Zn3CdS2Te2 (P3m1, No. 156), (11-20)-oriented surface, t_film = 8.3 Å
functional: PBEsol
E_vac − E_VBM: 5.5 eV

Al3Pd4Zr (R-3m, No. 166), (10-10)-oriented surface, t_film = 5.0 Å
functional: HSE06
remark: doubtful: it includes the strain energy of another functional's geometry
surface energy γ: 1.4 J/m^2

ordered Sr0.7Ca0.3 (P-1, No. 2)
functional: PBEsol
electronic DOS in a window of about ±0.4 eV centered on the Fermi energy: 1.337 states/eV per atom

NiSc7I12 (R-3, No. 148), neutral V_I (site 1 of 2), calculated in a cell of 40 atoms
functional: r2SCAN
remark: doubtful
net spin magnetization integrated over the cell: 3 μ_B

CoBaSi2 (Pmmn, No. 59), (100)-oriented surface, t_film = 9.7 Å
functional: PBEsol
surface energy γ: 1.2 J/m^2

Ga2AuPt2 (P4/mbm, No. 127), (100)-oriented surface, t_film = 11.1 Å
functional: r2SCAN
workfunction: 4.9 eV

Cu2Ag2TeO6 (C2/m, No. 12), (010)-oriented surface, t_film = 13.2 Å
functional: HSEsol
remark: not the ground state
largest atomic spin magnetic moment: 0.741 μ_B

AlB2-type CrB2, (11-20)-oriented surface, t_film = 4.4 Å
functional: LDA
net magnetization: 0.1 μB per atom

ordered In0.75Ga0.25As (Cm, No. 8), Pb_Ga (site 1 of 2), 1 out of 6
functional: r2SCAN+rVV10
remark: doubtful
net spin magnetization integrated over the cell: 0.375 μ_B
largest atomic spin magnetic moment: 0.053 μ_B

Cd2Mg2CsAs3 (Pmmm, No. 47), neutral Cd_As (8-fold site), calculated in a cell of 32 atoms
functional: r2SCAN+rVV10
remark: doubtful
net spin magnetization integrated over the cell: 0.473 μ_B
largest atomic spin magnetic moment: 0.043 μ_B

GeBi2S2Te2 (R3m, No. 160)
functional: HSE06
computed widest band gap in the vicinity of the Fermi level: 1.216 eV
computed HOMO-LUMO gap: 1.216 eV

Ga2InY5 (I4/mcm, No. 140)
functional: PBEsol
remark: doubtful: it relaxed to a cell whose proportions differ from the given one's by over 8%
electronic DOS in a window of about ±0.4 eV centered on the Fermi energy: 1.044 states/eV per atom

Rh2O3(II)-type Al2O3, As_Al, 1 out of 16
functional: HSE06
lattice parameter a: 7.035 Å
b: 4.817 Å
lattice parameter c: 5.002 Å
average distance from the dopant site to its 6 nearest neighbors: 2.109 Å
ΔV/V (per-atom volumes): 2.434 %

Al4Sc3YO12 (Pm, No. 6)
functional: r2SCAN
formation energy from the elements: -3.6 eV atom⁻¹

AgPdRb2F6 (I4/mmm, No. 139), neutral Ag_i, calculated in a cell of 30 atoms
functional: SG4
electronic DOS in a window of about ±0.4 eV centered on the Fermi energy: 0.194 states/eV per atom

Pd7Sc3 (C2/m, No. 12), (100)-oriented surface, t_film = 14.1 Å
functional: HSE06
electronic DOS in a window of about ±0.2 eV centered on the Fermi energy: 0.321 states/eV per atom